r²SCAN+rVV10 gives the etch step (*N)2(*NH)SiF + HCl(g) → (*N)(*NH)SiClF + *NH (HCl breaking the Si-N back bond (to *N)) on F/NH-terminated a-Si3N4 (4.3 F/nm², 4.3 NH/nm²) (at the Si that starts bonded to F at 1.59, N at 1.69, N at 1.80 and N at 1.84 Å, whose 1.80 Å bond breaks, 1.16 nm² cell) (remark: this method missed its lab check on barriers; its edge-sharing tetrahedra may be unusually reactive; one patch of a glass that a learned potential made; one site of one small amorphous model; the surface is metastable, as it has a lower form) an E_act (adsorbed reactants → TS) of 1.12 eV and a transition-state energy relative to the separated reactants of 0.72 eV.

PBE0-D3(BJ) on r²SCAN+rVV10 geometries gives the reaction As-As + HCl → As-Cl + H-As of one molecule with one As-As bond in a-As2Se3 (at the bond with the lowest transition state found) (remark: barely checked against measurements; a learned potential made the glass; probably about 0.2 eV too low, to judge by coupled cluster on molecules; a higher saddle may lie on the way) a transition-state energy above the molecule's lowest state beside the bond of 1.11 eV.

RPBE//r²SCAN+rVV10 gives the etch step CF3I(g) → CF3 (on 1 O) + I (on 1 Ge) (CF3I breaking its C-I bond) on bare rutile GeO2(110) slab (1.07 nm² cell) (remark: not checked against measurements; sensitive to the slab's thickness) an E_act (adsorbed reactants → TS) of 1.93 eV, a transition-state energy relative to the separated reactants of 2.07 eV, an energy barrier for the reverse reaction of 2.43 eV and an overall activation energy (maximum energy increase from any state to any subsequent state) of 2.07 eV.

r²SCAN+rVV10 gives the reaction Sb (adatom) + As (top layer) → Sb (top layer) + As (adatom) (an adatom's exchange into the top layer) on InAs(110) clean surface (1.57 nm² cell) (remark: not checked against measurements) an activation energy E_a of 0.78 eV and an activation energy of the reverse reaction starting from an intermediate of 0.54 eV.

RPBE//r²SCAN+rVV10 predicts that the etch step (*P)2(*PBr)GaBr → the surface without it + GaBr(g) (GaBr leaving; once the site has reacted with 1 Br2) on adsorbate-free GaP(110) (1.25 nm² cell) (remark: not checked against measurements; a spin crossing wasn't calculated; a structure isn't fully relaxed; it's only for a move to another site; its electronic state is in doubt; the saddle may be that of another motion) has an energy barrier of 2.46 eV and a backward barrier from the adsorbed product state of 1.29 eV.

PBE0-D3(BJ) on r²SCAN+rVV10 geometries predicts that the reaction Ti-O + CH3OH → Ti-OCH3 + H-O of one molecule with one Ti-O bond in a-TiO2 (at one 1.84 Å bond picked for a low transition state, with the attacked Ti bonded to 6 O, and the leaving O to 2 Ti at an angle of 101° to the bond) (remark: barely checked against measurements; a learned potential made the glass; other bonds change too; probably about 0.2 eV too low, to judge by coupled cluster on molecules; the search is unsure in glasses with a metal) has a transition-state energy above the molecule's lowest state beside the bond of 0.27 eV.

rev-vdW-DF2//r²SCAN+rVV10 gives the etch step H2O2(g) → H2O (near the surface, with no covalent bond to it) + O (on the site's own Si and its neighbour Si), with the surface's Si-Si (the named bond) parted (the first reaction of H2O2 near the Si-Si chain bond of (*Si)(*SiH)2SiF) on hydrogen-terminated silicon (110) with one Si-H bond per top-layer atom (1.25 nm² cell) (remark: r2SCAN+rVV10 missed its lab check on barriers; another bond may react more easily) an E_act (adsorbed reactants → TS) of 0.46 eV, a transition-state energy relative to the separated reactants of 0.19 eV, an energy barrier for the reverse reaction of 4.94 eV and an overall activation energy (maximum energy increase from any state to any subsequent state) of 0.46 eV.

rev-vdW-DF2//r²SCAN+rVV10 gives the reaction AlMe2Cl → AlMeCl* + Me* (dissociative adsorption) on bare TiN(100) (1.16 nm² cell) (remark: r2SCAN+rVV10 missed its lab check on barriers; its electronic state is in doubt) a barrier height referenced to the adsorbed state of 1.81 eV, a transition-state energy relative to the separated reactants of -0.23 eV and an activation energy for the back reaction of 0.03 eV.